Simulation summary

Formula  Symmetry  Functional  Result
MgSb2Po2I4  P3m1  HSE06 with spin-orbit coupling  single-axis share of the spin texture at the conduction band minimum in HSE06 50 %; CBM spin splitting (HSE06) 248 meV; HSE06 band gap including spin-orbit coupling 0.16 eV; uniaxial share of the spin texture around the valence band maximum, calculated with HSE06 50 %; HSE06 spin-splitting energy ΔE at the VBM 402 meV; αR (CBM, HSE06) 2.33 eV Å
Bi3TeBr7  P3m1  HSE06 with spin-orbit coupling  single-axis share of the spin texture at the conduction band minimum in HSE06 50 %; CBM spin splitting (HSE06) 4 meV; HSE06 band gap including spin-orbit coupling 1.86 eV; HSE06 spin-splitting energy ΔE at the VBM 160 meV; αR (CBM, HSE06) 0.16 eV Å; HSE06 overall share of conduction-band-edge spins along a single axis 50 %
Tl2Se3(PF6)2  P1  HSE06 with spin-orbit coupling  single-axis share of the spin texture at the conduction band minimum in HSE06 100 %; HSE06 overall share of conduction-band-edge spins along a single axis 100 %; valley splitting energy at the top of the valence band with the HSE06 hybrid functional 0.000 meV; direct–fundamental bandgap difference ΔEg in HSE06 with SOC 0.10 eV
PbAl2O4  Ama2  HSE06 with spin-orbit coupling  single-axis share of the spin texture at the conduction band minimum in HSE06 100 %; CBM spin splitting (HSE06) 124 meV; HSE06 band gap including spin-orbit coupling 4.58 eV; HSE06 spin-splitting energy ΔE at the VBM 1 meV; αR (CBM, HSE06) 0.75 eV Å; HSE06 overall share of conduction-band-edge spins along a single axis 100 %